Calculated properties

an O vacancy in amorphous In-La oxide (In:La = 5:1), Fermi level at the conduction band minimum, against ½O2 / HSE (remark: a learned potential made the glass; not checked against measurements) / formation energy spread (1σ) over sites at charge +2 0.53 eV
the gas-phase ligand exchange RuCl4 + Al(C2H5)3 → Ru(C2H5)Cl3 + Al(C2H5)2Cl / ωB97M-V//ωB97X-D3(BJ) (ωB97X-V for some structures) / κ_Eckart (highest TS, 100 °C) 1 / κ_Eckart (highest TS, 200 °C) 1 / κ_Eckart (highest TS, 300 °C) 1 / κ_Eckart (highest TS, 400 °C) 1
ZrB2 (space group P6/mmm), interstitial silver diffusion / r²SCAN (remark: not checked against measurements; a lower path may be missing) / barrier to migration parallel to the (001) plane 3.94 eV / upper bound on the barrier to 3D long-range migration, Em 4.15 eV / direct interstitial hopping barrier (no intermediate substitutional configuration) 0.17 eV
perovskite BaZrO3 with 1 Al for Zr and 1 F for O in 8 formula units, lowest arrangement found, stress-free, space group P4 / DD-PBE0 on r2SCAN+rVV10 geometries (remark: not checked against measurements; its symmetry isn't settled) / theoretical band gap Eg 4.97 eV
the reaction cyclo[C(CH)CCCHCH(O)]* → cyclo[C(CH)CCCCH(O)]* + H* on Ir(100) / harmonic transition-state theory on rev-vdW-DF2 (remark: this method missed its lab check on barriers) / log10 of the forward rate coefficient in s⁻¹ at 200 °C 4.2 / log10 of the forward rate coefficient in s⁻¹ at 300 °C 5.8 / log10 of the forward rate coefficient in s⁻¹ at 400 °C 6.9 / log10 of the site-normalized backward rate constant in s⁻¹ at unit coverages, 300 °C 8.1
Ge (space group Fd-3m), N_i at the core of the undissociated screw dislocation, Burgers vector 1/2⟨110⟩, line along ⟨110⟩, core structure: glide set, reconstructed with a double period, one defect per 16.1 Å of line / r²SCAN (remark: this method missed its lab check in Si) / binding energy to the dislocation (positive = attractive) at a Fermi level 0.05 eV above the VBM 1.88 eV / binding energy to the dislocation (positive = attractive) at a Fermi level 0.15 eV above the VBM 1.96 eV
elementary step SiH3SiH2* → SiH3* + SiH2* over the Si termination of Mo3Si(110) in the presence of preadsorbed chlorine (4.4 atoms/nm²), slab area 1.35 × 10⁻¹⁴ cm² per cell / rev-vdW-DF2 (remark: this method missed its lab check on clean surfaces' barriers) / reverse barrier height, Eb,rev, from products at infinite separation on the surface 0.87 eV / transition-state destabilisation relative to the clean surface, both energies referenced to the gas (positive = less stable) -0.15 eV
GaP, nearest-neighbor H_{i}–H_{i} pair, charge 0, D2d symmetry, local vibrational mode: the 2nd highest of 3, mainly a rattling of the whole H2 molecule, 2-fold degenerate / RPBE at r2SCAN's lattice / harmonic mode frequency ω (64-site supercell, Brillouin zone sampled at one point) 802 cm^-1
amorphous SiO2 film on amorphous InGaZnO4, O vacancy with added 2 H (charge +4; 6.0 Å into the amorphous InGaZnO4 from the interface; nearest its centre are O at 2.0 Å, O at 2.2 Å and H at 2.3 Å) in a stack / PBEsol on HSE06 geometries (remark: atoms' shifts narrowly missed their lab check; one small model of the interface; includes a wider rearrangement of the stack; an unsure alignment; the passivant doesn't stay bonded at the defect) / defect-induced initial-state ΔEB(O 1s) for one atom at a distance of 5.1 Å from the defect center 0.39 eV / defect-induced initial-state ΔEB(Ga 2p) for one atom at a distance of 5.4 Å from the defect center 0.38 eV
gaseous Te(NH2)(NEt2), name: amido(diethylamido)tellurium / binary-encounter-Bethe (BEB) theory on Hartree-Fock orbitals with an ωB97M-V threshold (remark: not checked against measurements) / electron-impact ionization rate constant (Maxwellian EEDF, Te = 2 eV) 9.7e-16 m³/s / electron-impact ionization rate constant (Maxwellian EEDF, Te = 3 eV) 5.9e-15 m³/s / electron-impact ionization rate constant (Maxwellian EEDF, Te = 5 eV) 3.2e-14 m³/s / electron-impact ionization rate constant (Maxwellian EEDF, Te = 10 eV) 1.5e-13 m³/s
the reaction Zr(CH3CH(CH2)CH3)CpCl2* + H* → ZrCpCl2* + CH3CH(CH3)CH3* on Al-terminated D023-ZrAl3(110) / r2SCAN+rVV10//rev-vdW-DF2 (remark: this method puts whole depositions too far uphill) / reaction energy for separately adsorbed reactants and products -0.99 eV
rutile TiO2, clean (110) surface, ordered monolayer of the carboxylic acid C7H6O2 (R-COOH → RCOO* + H*, R = phenyl, H* on a surface anion), 2.61 × 10¹⁴ molecules/cm², 1 per cell / rev-vdW-DF2 (remark: this kind of calculation missed its lab check; sensitive to the slab's thickness) / adlayer thickness from the outermost atom of the uncoated surface to that of the adsorbates, disregarding hydrogen 5.2 angstrom
CoSi2 (space group Fm-3m), B_{i}, most stable site, B takes a site of Co and pushes that atom out, B next to 8 Si, host Co displaced off the lattice sites, B taken from α-rhombohedral B / RPBE on rescaled r2SCAN geometries (remark: not checked against measurements; the lowest interstitial has a host atom off its site, which may take a high barrier to reach; in the undisturbed crystal it would dissolve less, bind to vacancies much more strongly and perhaps move faster) / solution energy without ZPE correction 0.87 eV
Co diffusion along the Σ27 (115)[1-10] symmetric tilt grain boundary in fcc Cu / r²SCAN (remark: this method missed its lab check) / segregation energy relative to the most stable site in bulk Cu (negative = favourable) -0.01 eV
monoclinic Ga2O3, Ta_{Ga}, charge +1, spin 1/2, on the Ga site with 6 O at a mean 2.00 Å, about Cs symmetry, nucleus: Ga with 4 O at 1.83 to 1.85 Å, 3.34 Å from the atom with the most spin, mean of 2 alike / PBEsol on HSE06 geometries (remark: sensitive to the k-mesh; rough, as it's sensitive to the k-mesh; the isotropic part lacks core polarization) / ⁶⁹Ga isotropic hyperfine coupling 7.41 MHz / Ga-69 dipolar hyperfine constant A_dip (A∥ = A_iso + 2A_dip) 1.22 MHz
Ni atom inserted into amorphous HfSiO4, EF = Eg/2 above the VBM / PBEsol on r2SCAN geometries (remark: not checked against measurements; a learned potential made the glass) / most stable charge state 1 e
Mo(N(CH3)2)4 adsorbed on Mo(321) precovered with 3.0 N(CH3)2 per nm², 1.67 nm² cell / r2SCAN+rVV10//rev-vdW-DF2 (remark: the same calculation in rev-vdW-DF2 missed its lab check on clean surfaces) / adsorbate binding energy (negative = attractive) -2.50 eV
antipolar o-ZrO2 (001) film (Pbca, freestanding, 6 cation layers thick), indices based on a 10.1 × 5.3 × 5.1 Å unit cell, F substituted for 2 O per 53 Å² on each face, 2 F per O removed / LDA on r2SCAN+rVV10 geometries (remark: not checked against measurements; the bare film is only metastable) / substitution energy per O replaced with 2 F, relative to the clean slab, with HF as reactant and H2O as by-product (negative if exothermic) -3.069 eV
4H-SiC (space group P63mc), nearest-neighbor Ti_{Si}–Sc_{Si} pair, 4H polytype, charge 0, spin 1/2, on the quasi-cubic site of Si and the quasi-cubic site of Si, about C1 symmetry, nucleus: C with 4 Si at 1.87 to 1.90 Å, 2.8 Å from the atom with the most spin, the lower in isotropic coupling's size of 2 such / HSE / ¹³C Fermi contact term a 15.4 MHz / axial component b of the carbon-13 hyperfine tensor (A∥ = a + 2b) 7.27 MHz / Voronoi spin population of the atom 0.065 electrons / l = 0 projected spin population in the atom's PAW sphere 0.003 electrons / spin-up minus spin-down p occupation in the atom's PAW sphere 0.039 electrons
MoTe2 (2H polytype, P63/mmc) containing 2.6×10²⁰ Ta atoms per cm³ on 2% of its Mo lattice sites, layered bulk crystal, periodic neutral dopants, pristine r2SCAN+rVV10 cell, no SOC / TASK on r2SCAN+rVV10 geometries (remark: not checked against measurements) / theoretical undoped host band gap 1.086 eV
excess argon atom in a-TaN, avg. over cells, site of lowest energy / r²SCAN (remark: a most stable site has a host atom moved to another place, and a lower one may have been missed; a learned potential made the glass) / nearest-neighbour distance of Ar 2.59 angstrom / Nc of Ar 13.3
bare Si(111)-(2×2) surface with adatoms, reaction GeH3C4H9(g) → GeH2C4H9* + H* (dissociative adsorption; GeH2C4H9 goes to the Si adatom and H to the Si rest atom) at an adatom and the nearest rest atom (bare Si and bare Si), slab model with a 1.54 nm² lateral cell / r2SCAN+rVV10 (remark: not checked against measurements) / binding energy before reaction (negative if bound) -0.54 eV / reaction energy relative to the separated reactants -2.20 eV
gaseous Rh(NMe2)2, name: bis(dimethylamido)rhodium / CCSD(T)//ωB97X-D3(BJ) (remark: not checked against measurements; this method's vertical and adiabatic electronic energies are in an impossible order, so at least one is poor) / vertical electron affinity 1.14 eV
hydrolysis of the Sc–N bond in the ScN cluster model ScCl2(H2O)-NHSc(OH)2(H2O) by H2O in aqueous solution, pure-water hydrolysis, 3 explicit water molecules added / ωB97M-V/C-PCM//B3LYP-D4 (remark: this method missed its lab check; the metal has fewer neighbors than in many solids, so may react far more easily than its film; the metal may hold too few waters; ωB97M-V's barriers on metals are below measured ones; forms with a further bridge, which can be much lower, were left out) / free energy of activation ΔG_act (25 °C, max. rise from reactants or any prior minimum) 73.2 kJ mol⁻¹ / lg(k/s⁻¹) per bond from Eyring theory in pure H2O at 25 °C 0.0
gaseous Hf(N(CH3)2)3(C2H5) / ωB97X-D3(BJ) / electric dipole magnitude 1.31 D
amorphous mixed oxide of indium, gallium and zinc in the atomic proportions 2:1:2, Ga atom (bonded to 4 O; 3.58 Å from the defect) at interstitial H (charge -1; as a hydroxyl; nearest metals Zn at 2.6 Å, Zn at 2.7 Å, In at 2.7 Å, Ga at 3.0 Å and Zn at 3.2 Å) / LAK on r2SCAN geometries (remark: such values missed their lab check; a learned potential made the glass; it may ionize in a larger cell; metals trap two of the electrons, and in HSE06 such forms are almost never as stable as charge +1; includes a lasting rearrangement of the glass) / NQCC C_Q for Ga-71 7.7 MHz
Zr-substituted InAs (F-43m, 3.12% Zr occupancy on the In site, 5.6×10²⁰ cm⁻³), periodic array of neutral dopants, at the undoped r2SCAN+rVV10 lattice, site symmetry 222, no spin-orbit coupling / LAK on r2SCAN geometries (remark: not checked against measurements; another form is close in energy, and other methods may prefer it; dopant states pin the Fermi level, so the carrier count is an estimate) / second-lowest majority-spin Zr d conduction-band level, mean energy above the VBM 1.65 eV / lowest energy of the second-lowest majority-spin Zr d-like level lying in the conduction band, measured from the valence-band maximum 1.61 eV / top of the second-lowest spin-majority Zr d sub-band lying in the conduction band relative to the valence band maximum 1.73 eV / filling fraction of the second-lowest Zr d level in the conduction band for the majority spin 0.0 % / share on Zr of the second-lowest majority-spin Zr d level in the conduction band 62 %
amorphous Ga-Zn oxide (Ga:Zn = 5:1), Ga atom (bonded to 5 O; 2.42 Å from the defect) at interstitial H (charge -1; as a hydroxyl; nearest metals Ga at 2.4 Å, Ga at 2.6 Å, Ga at 2.7 Å, Zn at 3.0 Å and Ga at 3.2 Å) / r²SCAN (remark: such values missed their lab check; a learned potential made the glass; metals trap two of the electrons) / NQCC C_Q for Ga-71 -21.0 MHz / electric field gradient asymmetry parameter 0.30
rutile GeO2, vanadium-on-germanium substitution, charge +1, atom: O with 1 V at 1.85 Å and 2 Ge at 1.92 to 1.95 Å, 1.9 Å from the defect / PBEsol ΔSCF on r2SCAN geometries (remark: such values missed their lab check; less sure, as charge may have moved towards the hole) / O 1s core-electron binding energy shift (ΔCEBE) relative to the pristine lattice 0.10 eV
As on Ga's site near the interface of pseudomorphic In0.5Ga0.5As on InP(001), 5.2 Å into the In0.5Ga0.5As from interface 1, at a site bonded to 4 As / TASK (remark: one site in one model; the same calculation in HSE06 missed its lab check) / U_eff = E(q+1) + E(q−1) − 2E(q) at q = +1 0.32 eV
amorphous In-Ga-Zn oxide (In:Ga:Zn = 2:1:3), O atom (of a hydroxyl; neighbours Zn at 2.00 Å (which has 4 O), In at 2.14 Å (5 O), In at 2.15 Å (5 O); H at 0.980 Å; 0.98 Å from the defect) at an O vacancy with two H 3.6 and 3.9 Å away (charge +2; as one H on metal and a hydroxyl; the missing O was bonded to 1 In and 3 Zn; the metals nearest to the vacant site are Zn at 1.7 Å, Zn at 2.2 Å, Zn at 2.2 Å, In at 2.5 Å and Zn at 3.0 Å) / LAK ΔSCF on r2SCAN geometries (remark: a learned potential made the glass; without the cell's charged background, about 0.2 eV higher per unit of positive charge) / O 1s core-level binding energy shift relative to the O average in the defect-free film 2.11 eV
SiO2/Si0.5Ge0.5(001) strained to Si, Si dangling bond (backed by two Si and one Ge, a centre of the Pb family) with added H near the interface, distance from interface 1 into the Si0.5Ge0.5: 0.9 Å / r²SCAN (remark: one site in one model; a lower structure may be missing; the same calculation in HSE06 missed its lab check) / passivation energy referenced to molecular H2 (negative = exothermic, EF at mid-gap of Si0.5Ge0.5) -0.98 eV